La3Tl (Pm-3m), +1% biaxial strain in the (001) plane; DFT (PBEsol); density of electronic states g(E) within roughly 0.2 eV on either side of the Fermi level: 1.381 states/eV per atom; energy relative to the unstrained structure: 0.954 meV atom⁻¹; average of the two in-plane principal stresses (tension taken as positive): 0.526 GPa
cubic perovskite FeBiO3; DFT (PBE) (remark: doubtful); density of electronic states g(E) within roughly 0.2 eV on either side of the Fermi level: 0.465 states/eV per atom